Simulation summary

## trigonal AlGa7TeSe7 (P3m1, No. 156), uniaxial strain ∥ [1-100]: -1%
rev-vdW-DF2 results
volume per atom: 25.6 A^3/atom